{"formula": "bare (0001) face of beta-Si₃N₄", "case": "surface Si atom (bonded to 3 N, and to O of the adsorbate; 0.2 Å below the adsorbate-free surface's top heavy atom) beside intact adsorbed acetic acid, adsorption density 0.67 nm⁻²", "xc": "r²SCAN+rVV10", "remark": "the surface is metastable, as it has a lower form; at best metastable, as a reacted form is lower", "d_min(Si–N) [Å]": 1.63, "longest Si–N bond length [Å]": 1.83, "r(Si_surf–O_ads) [Å]": 1.65}
{"formula": "amorphous SiO2 with 4.1 OH per nm²", "case": "Si atom (in a molecule with no bond to the surface; bonded to 2 N and 2 C) of intact adsorbed SiMe2(NMe2)2, coverage 0.69 per nm²", "xc": "r²SCAN+rVV10", "remark": "one small patch, and a learned potential made the glass; the surface is metastable, as it has a lower form", "d_min(Si–N) [Å]": 1.76, "longest Si–N bond length [Å]": 1.77, "interatomic distance between bonded Si and C atoms [Å]": 1.86, "vertical position with respect to the top non-H surface atom prior to adsorption [Å]": 2.1}
{"formula": "pristine tungsten (110) substrate", "case": "Si atom (in C6H17N3Si; bonded to 3 N, and to 2 W of the surface) of reacted SiH(NMe2)3 (split into C6H18N3Si (on W) and H (on W)), adsorption density 0.88 nm⁻²", "xc": "r²SCAN+rVV10", "remark": "other products may be lower", "d_min(Si–N) [Å]": 1.73, "longest Si–N bond length [Å]": 1.92, "shortest Si–W bond length to the surface [Å]": 2.61, "longest Si–W bond length to the surface [Å]": 2.69, "vertical position with respect to the top non-H surface atom prior to adsorption [Å]": 2.2}
{"formula": "hydroxylated anatase TiO₂(001) surface (4.7 terminal OH/nm²)", "case": "Si atom (in C6H19N2Si, which has no bond to the surface; bonded to 2 N and 2 C) of reacted SiMe2(NMe2)2 (turned into C6H19N2Si (with H from the slab, with no bond to the surface)), adsorption density 0.78 nm⁻²", "xc": "r²SCAN+rVV10", "remark": "the real surface's full reconstruction is left out; other products may be lower", "d_min(Si–N) [Å]": 1.69, "longest Si–N bond length [Å]": 1.86, "d_min(Si–C) [Å]": 1.85, "longest Si–C bond length [Å]": 1.86, "vertical position with respect to the top non-H surface atom prior to adsorption [Å]": 3.2}